Calculated properties

compound	space group	system	functional	result
YPdAgGe2	I-4m2	-	DFT (PBEsol)	incompressibility 115 GPa
h-MgO	P63/mmc	-1.5% biaxial strain in the (11-20) plane	rigid-ion Morse (force field)	strain energy 2.213 meV atom⁻¹; average in-plane normal stress (+ tensile, − compressive) -2.077 GPa